Q: What does hybrid DFT (HSE06) give for a (10-10) surface slab of Cu₅Au (about 12 Å thick ({11-20} on the underlying hexagonal axes), with Zn for the outermost Cu)?
A: The theoretical band gap E_g is 0.00 eV.

Task: estimate the rev-vdW-DF2 result for the Zn₅Cu₄Rh (110) surface (P4/mmm, No. 123) (8.3 Å film) (remark: doubtful: it includes the strain energy of another functional's geometry).
Answer: surface energy 1.38 J m-2

Task: estimate the HSE12s result for the ZnHg₂Cd₂S₅ (010) surface (Cm, No. 8) (6.1 Å film).
Answer: CBM depth below vacuum 3.99 eV

Q: What does MS-PBEl give for a neutral In vacancy (site 1 of 2) in Cu2In2SiS6 (Cc) (44-atom cell, from the pure elements) (remark: doubtful: it includes the strain energy of another functional's geometry)?
A: The defect formation enthalpy ΔH_f is 2.42 eV.

Q: What does HSE06+D3 give for a nanosheet of Sr₂TeBr₂ (R-3m, No. 166) (1 layer)?
A: The ⟨d_NN⟩ is 3.123 angstrom, the out-of-plane distance between the outermost atoms is 6.950 angstrom and the unit cell dimension a is 4.642 angstrom.

Q: What does DFT (r2SCAN) give for the (001) surface of IrAl2 (Cmcm) (7.1 Å film)?
A: The surface energy is 1.82 J m-2.

Task: estimate the hybrid DFT (HSE06) result for a (110) film of YMnAu4 (about 8 Å thick).
Answer: total magnetic moment per atom 0.79 Bohr magnetons per atom

Q: What does PBEsol+DMFT give for Nb2GaC MAX phase (P63/mmc)?
A: The largest long-lived d-shell local moment in the paramagnetic state is 0.047 μB and the highest instantaneous on-site magnetic moment of the d electrons is 1.692 μB.

Q: What does DFT (r2SCAN) give for Pt₂BaAsSb (P2₁/m, No. 11)?
A: The mean atomic volume is 22.7 Å3/atom.

Task: estimate the PET-OMat-S (machine-learned potential) result for a nanosheet of NbRhSe₂Te₂ (Pm, No. 6) (1 layer) (remark: doubtful: it includes the strain energy of another functional's geometry).
Answer: enthalpy of formation -0.53 eV per atom

Task: estimate the hybrid DFT (HSE06) result for the (001) surface of In2Al (C2/c) (13.3 Å film).
Answer: work function 3.95 eV

Q: What does DFT (r2SCAN) give for the RuZr₂Ge₂ (100) surface (P4/mbm, No. 127) (12.9 Å film)?
A: The work function is 3.98 eV.

Q: What does DFT (PBEsol) give for a neutral Y interstitial in Y5Ni2As (Fmmm) (32-atom cell, from the pure elements)?
A: The defect formation enthalpy ΔH_f is 3.21 eV.

Task: estimate the HISS result for Te-site Sb (Sb_Te) in AcCsTe₂ (R-3m, No. 166) (12.5% Sb).
Answer: M_tot per cell 1 μB and highest spin moment of any atom 0.591 μB

Q: What does DFT (r2SCAN) give for Sc-site Bi (Bi_Sc) (6-fold site) in Sc₇CBr₁₂ (R3, No. 146) (14.3% Bi) (remark: doubtful: a missing or small moment may come from starting with too little spin, or none)?
A: The average DOS within approximately ±0.4 eV of the Fermi level is 0.361 states/eV per atom.

Task: estimate the DFT (PBEsol) result for the (10-10) surface of YSeF (P63/mmc) (7.0 Å film).
Answer: surface energy 0.79 J m-2

Q: What does hybrid DFT (HSE06) give for the WCa₃N₃ (0001) surface (P6₃/m, No. 176) (5.0 Å film)?
A: The work function is 2.85 eV.

Q: What does DFT (LDA) give for the Zr₂YCa₃N₆ (010) surface (C2/m, No. 12) (15.1 Å film) (remark: doubtful: it includes the strain energy of another functional's geometry)?
A: The surface energy is 2.29 J m-2.

Task: estimate the DFT (PBEsol) result for a neutral F vacancy (V_F) (2-fold site) in RbCsTeF₆ (P3, No. 143) (27-atom cell).
Answer: M_tot per cell 1 μB and highest spin moment of any atom 0.221 μB

Task: estimate the hybrid DFT (HSE06) result for IrCo9 (P-6m2) (remark: doubtful: the cell isn't fully relaxed).
Answer: enthalpy of formation -0.11 eV per atom

Q: What does PET-OMat-S (machine-learned potential) give for Te-site Se (Se_Te) (4-fold site) in InAuTe₂ (P2₁, No. 4) (1 in 16) (remark: doubtful: it relaxed to a cell whose proportions differ from the given one's by over 8%)?
A: The ΔE_sub is -0.15 eV.

Q: What does WC give for a neutral native I interstitial (Iᵢ) in CoRb₂I₄ (P2₁/m, No. 11) (28-atom cell) (remark: doubtful)?
A: The theoretical maximum gap around the Fermi energy is 0.277 eV.

Task: estimate the DFT (r2SCAN) result for Ga-site Cu (Cu_Ga) in Ga₂Ba₃Si₄ (C2/m, No. 12) (1 in 6).
Answer: ΔE_sub -0.06 eV

Task: estimate the DFT (PBEsol) result for a neutral Zn vacancy (V_Zn) (next to 7 Pt, 1 Rh and 4 Zn) in Zn₆Pt₅Rh (P2/m, No. 10) (24-atom cell, from the pure elements).
Answer: defect formation enthalpy ΔH_f 2.21 eV

Q: What does DFT (r2SCAN) give for Al3PAs2 (I-4m2)?
A: The unit cell dimension a is 3.965 angstrom and the lattice parameter c is 16.82 angstrom.

Task: estimate the DFT (r2SCAN) result for Al₂Cr (I4₁/amd, No. 141).
Answer: average DOS within approximately ±0.4 eV of the Fermi level 0.494 states/eV per atom, spin polarization near the Fermi level 2.69 % and highest spin moment of any atom 2.923 μB

Task: estimate the BEEF-vdW result for a neutral Sn vacancy (V_Sn) (site 1 of 6) in Sn₃SiGe₄ (Cm, No. 8) (48-atom cell, from the pure elements) (remark: doubtful: it includes the strain energy of another functional's geometry).
Answer: defect formation enthalpy ΔH_f 0.87 eV

Q: What does DFT (r2SCAN) give for the InSc₂N₃ (010) surface (Pmmn, No. 59) (4.5 Å film)?
A: The CBM depth below vacuum is 2.27 eV.

Task: estimate the rVV10 result for the Al₃Co (0001) surface (P6₃/mmc, No. 194) (3.7 Å film).
Answer: average DOS within approximately ±0.2 eV of the Fermi level 0.839 states/eV per atom, spin polarization near the Fermi level 56.06 % and highest spin moment of any atom 0.454 μB

Q: What does hybrid DFT (HSE06) give for HfMnAs₂O₈ (I-4m2, No. 119) (remark: not the ground state)?
A: The theoretical maximum gap around the Fermi energy is 3.604 eV, the theoretical E_LUMO − E_HOMO is 3.604 eV and the highest spin moment of any atom is 4.481 μB.

Task: estimate the PBEsol+DMFT result for La-site Hf (Hf_La) in perovskite NiLaO₃ (R-3c, No. 167) (1 in 8) (remark: doubtful: the result may owe much to the strain of another method's geometry).
Answer: largest long-lived d-shell local moment in the paramagnetic state 1.516 μB and highest instantaneous on-site magnetic moment of the d electrons 1.702 μB

Task: estimate the HISS result for the Ru₄NbY₃ (110) surface (P4/mmm, No. 123) (9.3 Å film).
Answer: average DOS within approximately ±0.2 eV of the Fermi level 0.472 states/eV per atom